Relaxed structures from a DFT study of Si on P's site at the P core of the perfect 60° dislocation in InP (F-43m)

They can include metastable forms and reference structures, such as a clean host or a free molecule. Learned potentials proposed many of the starting structures, and made any amorphous part.

The defect in the dipole's cell (In288P287Si, charge -1), relaxed in r2SCAN:
576
Lattice="19.6787 -20.5315 -0.9592 23.5939 20.5315 0.4259 0 0 16.707" pbc="T T T"
P 25.747 -0.47 -0.319
P 23.918 -3.842 -0.035
In 19.035 -2.974 -0.027
In 26.333 -2.989 -0.036
P 21.704 -7.253 0.139
In 24.11 -6.402 0.109
P 16.688 -3.874 0.086
P 31.574 -3.556 0.103
P 21.521 -17.532 0.198
In 23.977 -16.657 0.201
P 24.139 -14.087 0.222
In 26.58 -13.24 0.238
P 26.639 -10.654 0.203
In 21.775 -9.815 0.205
In 29.074 -9.783 0.233
P 29.086 -7.172 0.153
In 16.892 -6.42 0.219
In 31.516 -6.208 0.205
P 11.276 -0.907 0.234
In 16.815 -16.69 0.255
P 16.954 -14.135 0.323
In 19.347 -13.244 0.254
P 19.376 -10.685 0.258
In 12.039 -3.374 0.345
In 14.618 -9.869 0.386
P 14.542 -7.337 0.402
In 34.204 -2.89 0.411
P 12.239 -10.733 0.516
In 9.822 -6.824 0.554
P 9.78 -4.365 0.634
P 42.15 -0.468 0.571
In 37.483 0.43 0.603
P 7.383 -7.401 0.723
P 35.014 -0.415 0.685
P 38.009 2.951 0.756
In 5.349 -2.938 0.895
In 33.446 4.053 0.929
In 35.858 7.282 0.875
P 33.438 6.558 0.987
P 5.911 -0.414 1.09
In 1.331 0.465 1.097
P 31.087 3.172 1.062
In 30.993 10.624 1.079
In 8.33 0.502 1.233
P 9.154 2.975 1.171
In 28.647 7.323 1.162
P 28.595 9.842 1.187
In 11.745 3.653 1.345
P 11.764 6.285 1.291
P 26.296 6.411 1.3
In 14.186 7.227 1.348
P 14.206 9.839 1.274
P 21.485 9.814 1.342
In 16.644 10.682 1.334
In 23.882 10.694 1.298
P 23.95 13.249 1.331
P 16.726 13.264 1.331
In 26.343 14.152 1.275
In 26.437 3.87 1.359
P 19.113 6.392 1.398
In 21.517 7.253 1.375
In 19.174 14.097 1.363
P 19.409 16.658 1.428
P 26.538 16.702 1.367
In 21.867 17.546 1.425
P 16.854 2.959 1.485
P 24.096 2.955 1.481
In 19.263 3.829 1.496
P 14.878 -0.524 1.691
P 29.307 -0.417 1.731
In 17.253 0.413 1.704
In 24.515 0.425 1.736
P 22.148 -0.462 1.759
In 22.651 -2.988 2.029
In 31.42 0.847 2.023
P 20.267 -3.848 2.074
P 27.666 -3.793 2.086
In 30.115 -2.893 2.132
P 25.367 -7.233 2.209
In 20.48 -6.401 2.221
In 27.791 -6.369 2.225
In 15.462 -3.014 2.152
P 17.943 -17.574 2.335
In 20.362 -16.662 2.294
P 20.526 -14.101 2.337
In 22.943 -13.229 2.311
P 22.989 -10.662 2.294
P 30.276 -10.691 2.337
In 25.41 -9.807 2.286
P 18.1 -7.276 2.303
P 32.73 -7.143 2.318
Si 10.184 -0.895 2.297
In 15.808 -13.249 2.422
In 18.186 -9.825 2.35
P 15.807 -10.71 2.459
In 13.34 -6.505 2.502
In 35.205 -6.377 2.458
P 13.179 -3.977 2.513
P 35.398 -3.802 2.508
In 11.046 -9.937 2.629
In 37.916 -2.995 2.562
P 10.998 -7.43 2.692
In 8.89 -3.153 2.666
P 38.575 -0.488 2.687
In 41.028 0.426 2.666
In 6.309 -6.425 2.821
In 34.053 0.675 2.811
P 6.473 -3.894 2.909
In 36.952 3.907 2.857
P 37.015 6.434 2.948
P 34.557 3.158 2.996
In 32.255 7.358 3.093
P 2.46 -0.425 3.185
P 5.489 2.999 3.248
In 29.913 4.036 3.165
P 29.863 6.545 3.24
P 32.212 9.869 3.158
In 4.938 0.458 3.259
In 7.992 3.836 3.29
P 8.103 6.417 3.3
In 27.449 10.73 3.289
In 13.008 10.769 3.347
P 27.502 13.268 3.339
In 10.564 7.228 3.364
In 25.112 7.285 3.393
P 17.868 9.828 3.428
P 25.071 9.834 3.379
In 20.289 10.677 3.432
P 20.37 13.24 3.447
In 22.787 14.119 3.43
P 13.152 2.92 3.463
P 27.638 3.012 3.454
In 15.58 3.828 3.541
P 15.463 6.405 3.452
P 22.734 6.399 3.467
In 17.886 7.256 3.477
P 23.022 16.674 3.504
In 25.444 17.592 3.479
P 20.513 2.972 3.605
In 22.894 3.845 3.558
In 13.651 0.394 3.73
P 18.536 -0.449 3.825
In 20.913 0.432 3.815
In 28.072 0.502 3.784
P 25.751 -0.466 3.858
P 23.918 -3.84 4.141
In 19.038 -2.97 4.14
In 26.333 -2.986 4.141
P 16.693 -3.879 4.242
P 11.361 -0.641 4.172
P 21.705 -7.252 4.314
P 29.085 -7.17 4.332
In 24.111 -6.4 4.286
P 31.569 -3.554 4.281
P 21.525 -17.532 4.376
In 16.813 -16.687 4.431
In 23.983 -16.651 4.373
P 24.141 -14.083 4.401
In 19.348 -13.241 4.43
In 26.583 -13.236 4.425
P 19.377 -10.683 4.434
P 26.64 -10.651 4.384
In 21.776 -9.813 4.381
In 29.075 -9.78 4.415
In 16.897 -6.422 4.39
In 31.515 -6.206 4.384
P 16.955 -14.133 4.499
In 14.622 -9.866 4.557
P 14.546 -7.336 4.567
In 12.005 -3.098 4.63
In 34.199 -2.888 4.589
P 12.246 -10.732 4.696
P 42.155 -0.464 4.748
In 9.8 -6.565 4.774
In 37.478 0.432 4.781
P 7.402 -7.325 4.908
P 9.718 -4.063 4.878
P 35.006 -0.412 4.862
P 38.008 2.952 4.932
In 5.434 -2.913 5.014
In 33.446 4.054 5.107
In 35.858 7.284 5.051
P 6.307 -0.481 5.197
In 9.055 0.367 5.233
P 31.089 3.172 5.24
P 33.439 6.56 5.165
In 1.335 0.463 5.276
P 9.307 2.95 5.348
In 28.659 7.353 5.341
In 31.015 10.69 5.258
P 28.619 9.877 5.367
In 26.363 14.157 5.44
In 11.829 3.723 5.521
In 26.444 3.883 5.537
P 11.796 6.339 5.469
P 26.309 6.427 5.478
In 14.211 7.261 5.526
P 21.492 9.821 5.519
P 14.219 9.866 5.452
In 16.656 10.698 5.512
In 23.889 10.7 5.474
P 16.734 13.277 5.509
P 23.967 13.255 5.504
In 19.181 14.104 5.54
P 26.609 16.7 5.523
P 19.121 6.405 5.576
In 21.525 7.262 5.553
P 19.417 16.663 5.605
In 21.874 17.548 5.602
P 16.867 2.977 5.663
P 24.103 2.964 5.659
In 19.274 3.844 5.676
P 14.959 -0.516 5.822
P 22.153 -0.454 5.938
P 29.309 -0.413 5.912
In 17.305 0.438 5.889
In 24.521 0.432 5.913
P 20.266 -3.843 6.245
In 22.651 -2.981 6.204
In 31.419 0.852 6.218
P 27.666 -3.791 6.264
In 15.495 -3.01 6.316
In 30.115 -2.89 6.312
P 25.367 -7.232 6.387
In 20.481 -6.396 6.395
In 27.791 -6.367 6.405
P 17.944 -17.575 6.508
In 20.362 -16.659 6.466
P 20.526 -14.099 6.512
In 22.943 -13.228 6.489
P 22.99 -10.66 6.471
P 30.276 -10.693 6.519
In 18.188 -9.822 6.525
In 25.411 -9.806 6.466
P 18.102 -7.273 6.477
P 32.729 -7.142 6.496
In 15.808 -13.246 6.596
P 15.81 -10.707 6.632
In 35.204 -6.375 6.635
In 13.352 -6.496 6.66
P 13.212 -3.97 6.666
P 35.397 -3.8 6.683
In 37.915 -2.996 6.737
In 11.04 -9.901 6.783
P 10.996 -7.388 6.836
In 41.027 0.425 6.841
P 38.575 -0.489 6.86
In 6.288 -6.426 7.02
In 34.054 0.676 6.992
In 36.953 3.909 7.034
P 6.378 -3.892 7.129
In 8.773 -3.132 7.055
P 37.016 6.436 7.123
P 34.558 3.159 7.173
P 2.548 -0.435 7.312
In 5.076 0.419 7.27
In 29.914 4.045 7.339
In 32.257 7.373 7.266
P 32.214 9.886 7.331
P 5.518 2.977 7.393
In 8.02 3.788 7.433
P 29.867 6.554 7.415
P 9.59 -0.712 7.516
P 8.117 6.385 7.463
In 10.568 7.223 7.544
In 27.448 10.731 7.469
In 13.006 10.77 7.527
P 27.487 13.268 7.525
P 13.152 2.869 7.627
P 27.64 3.017 7.632
P 15.46 6.39 7.629
P 22.736 6.403 7.645
In 25.114 7.288 7.571
P 17.868 9.825 7.605
P 25.071 9.836 7.557
In 20.289 10.677 7.608
P 20.376 13.24 7.622
In 22.795 14.121 7.599
In 25.48 17.594 7.616
In 15.567 3.806 7.723
In 22.896 3.849 7.736
In 17.881 7.251 7.656
P 23.048 16.674 7.668
In 13.602 0.302 7.795
P 20.516 2.976 7.784
P 25.746 -0.462 8.038
P 18.551 -0.446 8.015
In 20.924 0.436 8.001
In 28.067 0.505 7.962
P 23.916 -3.834 8.317
In 19.046 -2.969 8.319
In 26.332 -2.982 8.318
P 16.703 -3.876 8.421
P 21.534 -17.538 8.538
In 23.994 -16.674 8.52
P 21.704 -7.247 8.49
P 29.085 -7.174 8.511
In 24.109 -6.394 8.461
P 31.572 -3.556 8.458
In 16.815 -16.689 8.604
P 24.145 -14.1 8.567
In 26.588 -13.257 8.584
In 19.347 -13.239 8.604
P 19.378 -10.681 8.609
P 26.641 -10.666 8.557
In 21.775 -9.809 8.555
In 29.073 -9.785 8.594
In 16.901 -6.419 8.565
In 31.515 -6.208 8.562
P 16.957 -14.135 8.67
In 14.621 -9.862 8.727
P 14.548 -7.331 8.733
P 11.462 -0.688 8.665
In 12.076 -3.137 8.797
In 34.201 -2.889 8.766
P 12.239 -10.716 8.851
P 42.18 -0.47 8.905
In 9.818 -6.623 8.957
P 35.011 -0.415 9.039
In 37.479 0.428 8.954
P 7.405 -7.335 9.089
P 9.796 -4.135 9.101
P 38.011 2.947 9.104
In 5.364 -2.933 9.244
In 35.856 7.297 9.218
In 33.446 4.059 9.281
P 33.439 6.566 9.337
In 1.376 0.453 9.395
P 31.089 3.174 9.414
In 31.013 10.681 9.438
P 6.068 -0.448 9.457
In 8.581 0.41 9.546
In 28.658 7.349 9.519
P 28.617 9.872 9.545
P 9.224 2.916 9.556
P 11.775 6.274 9.641
P 14.208 9.839 9.628
In 26.348 14.155 9.626
In 11.798 3.632 9.683
In 26.442 3.882 9.715
P 26.307 6.426 9.656
In 14.189 7.227 9.698
In 21.52 7.258 9.731
P 21.488 9.818 9.696
In 16.645 10.683 9.687
In 23.885 10.697 9.652
P 16.729 13.265 9.684
P 23.955 13.252 9.684
In 19.177 14.099 9.712
P 26.552 16.703 9.717
P 16.86 2.967 9.842
P 24.1 2.964 9.838
P 19.117 6.399 9.754
P 19.419 16.658 9.775
In 21.879 17.548 9.758
In 19.265 3.836 9.853
P 14.935 -0.536 9.973
P 22.147 -0.453 10.129
P 29.307 -0.415 10.085
In 17.277 0.423 10.063
In 24.516 0.432 10.098
P 20.27 -3.843 10.427
P 27.664 -3.791 10.44
In 22.653 -2.981 10.384
In 31.421 0.849 10.377
In 15.503 -3.008 10.499
In 30.114 -2.893 10.486
In 20.363 -16.664 10.628
In 22.94 -13.231 10.65
P 22.986 -10.662 10.643
In 25.406 -9.804 10.63
P 25.364 -7.23 10.559
In 20.482 -6.396 10.574
In 27.789 -6.367 10.58
P 17.945 -17.577 10.681
P 20.524 -14.103 10.684
P 30.275 -10.716 10.693
In 18.189 -9.822 10.702
P 18.104 -7.272 10.654
P 32.729 -7.155 10.672
In 15.812 -13.254 10.768
P 15.814 -10.717 10.796
In 13.362 -6.52 10.842
In 35.203 -6.383 10.81
P 13.235 -4.002 10.856
P 35.399 -3.806 10.859
In 37.918 -2.998 10.908
In 11.047 -9.93 10.961
P 11.011 -7.423 11.022
P 38.58 -0.491 11.031
In 41.034 0.422 10.993
In 6.284 -6.443 11.198
In 8.779 -3.175 11.223
In 34.054 0.674 11.165
In 36.955 3.903 11.203
P 6.378 -3.907 11.317
P 34.559 3.157 11.345
P 37.019 6.428 11.282
In 32.256 7.363 11.443
P 2.455 -0.429 11.512
In 4.921 0.464 11.532
In 29.914 4.038 11.516
P 32.215 9.875 11.508
P 5.48 2.995 11.586
In 7.987 3.799 11.636
P 8.103 6.386 11.646
P 29.866 6.547 11.592
In 27.443 10.724 11.646
P 9.546 -0.742 11.658
In 10.566 7.194 11.716
In 25.108 7.282 11.748
P 25.065 9.831 11.734
In 13.003 10.754 11.702
P 27.48 13.261 11.704
P 13.131 2.845 11.804
P 27.639 3.013 11.807
P 15.447 6.375 11.804
P 22.729 6.396 11.822
In 17.869 7.239 11.832
P 17.859 9.814 11.781
In 20.279 10.669 11.785
P 20.363 13.233 11.799
In 22.779 14.115 11.779
P 23.011 16.67 11.849
In 25.429 17.59 11.812
In 13.557 0.272 11.937
In 15.546 3.791 11.895
In 22.887 3.842 11.915
P 20.505 2.97 11.963
In 28.072 0.502 12.138
P 18.51 -0.45 12.205
P 25.751 -0.465 12.215
In 20.892 0.43 12.185
P 23.916 -3.84 12.496
In 19.046 -2.969 12.499
In 26.332 -2.986 12.496
In 24.108 -6.4 12.638
P 16.705 -3.875 12.606
P 31.57 -3.559 12.633
P 21.513 -17.532 12.718
In 23.964 -16.643 12.706
P 24.132 -14.077 12.743
P 26.635 -10.646 12.727
In 21.774 -9.815 12.732
P 21.702 -7.253 12.669
P 29.085 -7.177 12.683
In 16.906 -6.42 12.746
In 31.514 -6.212 12.735
In 16.817 -16.69 12.78
In 19.347 -13.244 12.781
In 26.573 -13.228 12.752
P 19.374 -10.684 12.788
In 29.074 -9.788 12.763
P 11.416 -0.677 12.84
P 16.954 -14.134 12.851
In 14.635 -9.894 12.9
P 14.568 -7.369 12.899
In 12.057 -3.131 12.945
In 34.202 -2.889 12.939
P 12.257 -10.761 13.013
In 9.819 -6.652 13.129
P 42.135 -0.468 13.088
In 37.486 0.431 13.127
P 35.013 -0.415 13.213
P 7.402 -7.35 13.265
P 9.797 -4.163 13.271
P 38.01 2.952 13.282
In 5.339 -2.937 13.418
In 35.863 7.259 13.388
In 33.445 4.047 13.456
P 33.44 6.552 13.511
P 6.02 -0.451 13.64
In 1.304 0.468 13.593
P 31.089 3.161 13.589
In 31.012 10.666 13.614
In 8.552 0.36 13.703
P 9.194 2.88 13.738
In 28.655 7.341 13.694
P 28.613 9.865 13.721
P 11.767 6.248 13.822
P 26.304 6.42 13.831
P 14.204 9.826 13.806
In 23.875 10.69 13.828
In 26.337 14.147 13.803
In 11.764 3.597 13.856
In 26.44 3.876 13.89
P 19.104 6.384 13.93
In 14.18 7.211 13.876
In 21.508 7.248 13.907
P 21.478 9.808 13.872
In 16.64 10.675 13.865
P 23.944 13.246 13.86
P 16.724 13.258 13.861
In 19.171 14.093 13.892
P 26.532 16.696 13.892
In 21.862 17.543 13.947
P 16.833 2.951 14.019
P 24.099 2.958 14.012
In 19.246 3.82 14.031
P 19.406 16.654 13.955
P 14.827 -0.542 14.212
P 22.145 -0.461 14.296
P 29.311 -0.419 14.263
In 17.203 0.401 14.251
In 24.513 0.427 14.268
P 20.264 -3.847 14.608
P 27.666 -3.795 14.616
In 22.649 -2.988 14.562
In 31.424 0.843 14.566
P 25.365 -7.234 14.738
In 15.506 -3.001 14.681
In 30.116 -2.895 14.663
In 20.361 -16.663 14.82
In 22.941 -13.23 14.84
P 22.987 -10.663 14.824
In 25.407 -9.808 14.814
P 18.099 -7.274 14.838
P 32.727 -7.151 14.847
In 20.479 -6.399 14.753
In 27.79 -6.37 14.755
P 17.942 -17.575 14.863
P 20.524 -14.102 14.865
P 30.274 -10.707 14.866
In 18.185 -9.824 14.882
In 15.808 -13.251 14.952
P 15.807 -10.712 14.993
In 13.374 -6.575 14.997
In 35.202 -6.381 14.987
P 13.258 -4.058 14.962
P 35.397 -3.804 15.035
In 11.057 -10 15.116
In 37.914 -2.997 15.09
P 11.035 -7.504 15.155
P 38.575 -0.489 15.213
In 41.027 0.425 15.193
In 34.061 0.674 15.342
In 6.27 -6.471 15.372
In 8.733 -3.255 15.381
In 36.955 3.907 15.386
P 6.329 -3.937 15.486
P 34.559 3.158 15.525
P 37.015 6.434 15.476
In 32.252 7.343 15.616
P 2.412 -0.425 15.685
In 4.856 0.493 15.686
In 29.912 4.027 15.689
P 32.213 9.852 15.68
P 5.46 3.014 15.756
In 7.957 3.849 15.782
P 8.091 6.424 15.805
P 29.86 6.534 15.767
In 27.434 10.713 15.82
P 9.33 -0.795 15.886
In 10.56 7.206 15.883
In 25.104 7.276 15.922
P 25.056 9.824 15.908
In 13.003 10.759 15.876
P 27.465 13.248 15.879
P 13.091 2.832 16.011
P 27.636 3.006 15.983
P 15.436 6.359 15.985
P 22.726 6.391 15.996
In 17.862 7.229 16.009
P 17.855 9.805 15.959
In 20.276 10.664 15.963
P 20.361 13.229 15.977
In 22.777 14.111 15.959
P 23.007 16.667 16.03
In 25.425 17.587 15.995
P 20.506 2.965 16.133
In 15.533 3.773 16.081
In 22.887 3.838 16.088
In 13.542 0.294 16.269
In 20.896 0.424 16.349
In 28.068 0.496 16.312
P 18.515 -0.457 16.359
